r2SCAN gives (111) cleavage with Os replacing Cu atoms at the fracture plane in cubic copper (Cu) in Fm-3m (4.52 Os per nm² or 1 per 4 primitive cells of the plane, neutral cell, cut between atomic planes 2.06 Å apart) (remark: not checked against measurements) a Griffith work of fracture after relaxation (both fracture surfaces together) of 3.50 J/m².

r2SCAN gives (111) cleavage with As replacing Al atoms at the fracture plane in cubic aluminum (Al) in Fm-3m (3.63 As per nm² or 1 per 4 primitive cells of the plane, neutral cell, cut between atomic planes 2.30 Å apart) (remark: not checked against measurements) a Griffith work of fracture after relaxation (both fracture surfaces together) of 1.37 J/m².

RPBE on rescaled PBEsol geometries predicts that (0001) cleavage with Ti replacing Co atoms at the fracture plane in hexagonal cobalt (Co) in P6_3/mmc (4.78 Ti per nm² or 1 per 4 primitive cells of the plane, neutral cell, cut between atomic planes 1.98 Å apart) (remark: not checked against measurements) has a Griffith work of fracture after relaxation (both fracture surfaces together) of 3.75 J/m².

RPBE on rescaled r2SCAN geometries predicts that (0001) cleavage with Li replacing Ru atoms at the fracture plane in hexagonal ruthenium (Ru) in P6_3/mmc (3.95 Li per nm² or 1 per 4 primitive cells of the plane, neutral cell, cut between atomic planes 2.13 Å apart) (remark: not checked against measurements) has a Griffith work of fracture after relaxation (both fracture surfaces together) of 4.14 J/m².

r2SCAN+rVV10 on r2SCAN geometries predicts that cleavage on the (210) plane of RuAl in Pm-3m (cut between atomic planes 0.67 Å apart, with Ru outermost on one side and Al on the other) (remark: not checked against measurements; r2SCAN probably overstates the clean faces' magnetism) has a relaxed W_sep (1×1 cell, total for the two surfaces) of 5.95 J/m², a sum of the unrelaxed surface energies of the two cleavage faces (γ1 + γ2) of 6.29 J/m² and a σ_max of the rigid traction–separation curve (estimated at the r²SCAN peak position) of 37.3 GPa.

r2SCAN predicts that (110) cleavage with S replacing Mo atoms at the fracture plane in cubic molybdenum (Mo) in Im-3m (3.56 S per nm² or 1 per 4 primitive cells of the plane, neutral cell, cut between atomic planes 2.23 Å apart) (remark: not checked against measurements) has a Griffith work of fracture after relaxation (both fracture surfaces together) of 4.37 J/m².